Calculations on a surface Rh atom (bonded to H and 9 Rh; level with the adsorbate-free surface's top heavy atom; one of 4 alike) beside reacted SiH2Cl2 (split into Cl2Si (on Rh) and 2 × H (on Rh)) on bare Rh(111) slab (coverage 1.01 per nm²) with PBEsol ΔSCF on r2SCAN+rVV10 geometries (remark: its lab check passed, but had no case like this; other products may be lower) yield a BE(Rh 3d5/2) relative to the Fermi edge with single-line experimental calibration of 306.79 eV and a ΔBE(Rh 3d5/2) vs. the substrate peak of -0.43 eV.